DFT results

We ran strained cells' levels (r²SCAN, without spin-orbit coupling) on Mg2SnSiAs4 [No. 82] and found that its conduction-band deformation potential is 4.4 eV.
When Mg3In2Se6 [R3] is calculated with strained cells' levels (r²SCAN, without spin-orbit coupling), the conduction-band deformation potential is 0.3 eV.